Computed values

cubic Zr6SnPb [Pm-3] by MACE-MPA-0 (machine-learned potential) -> average volume per atom 22.4 Å3/atom
orthorhombic SnSi2 [Pmna], under uniaxial strain of +2% in the [010] direction by GFN1-xTB (tight binding) -> average volume per atom 25.0 Å3/atom